According to HSE, a two-dimensional (2D) nanosheet of CrSeBr (chromium selenide bromide) (space group P3m1) (2-layer-thick film) has a net magnetic moment of 1.00 μB per atom. At the GGA-PBEsol level, the (10-10) surface of Sc3CoIn3Ge2 (space group P-62m) (6.1 Å film) shows a surface energy of 1.16 J/m². At the PET-OMat-S (machine-learned potential) level, an Ag substitutional on Ir in BaIrNiSi2 (space group I-4m2) (site fraction 1/5) shows a substitution energy of 2.12 eV. According to GGA-PBEsol, the (010) surface of BaSrCrO4 (space group P21/m) (8.7 Å film) has an ionization potential of 2.98 eV. At the GGA-PBEsol level, a Eu substitutional on Sr (6-fold site) in Sr2RuAgO6 (space group R3) (site fraction 1/8) shows a net spin moment of the cell of 11 μB and a largest spin moment on one atom of 6.210 μB. According to HSEsol, RaF2 (radium difluoride) (space group Fm-3m) has a theoretical smallest direct gap of 7.964 eV. According to PBEsol+DMFT, the (1 1 1) face of VPd3 (space group Pm-3m) (slab thickness = 8.9 Å) has a largest lasting moment of a d shell in the paramagnet of 2.543 μB and a largest instantaneous moment of a d shell of 2.897 μB. According to r²SCAN, Zr2MoGe2 (space group P4/mbm) has a density of states within about 0.4 eV of the Fermi level of 0.348 states/eV per atom, an elastic constant C13 of 99.41 GPa, an elastic constant C33 of 248.3 GPa, an elastic constant C44 of 121.5 GPa, a shear modulus (Hill average) of 73.39 GPa and a Young's modulus (Hill average) of 191.3 GPa.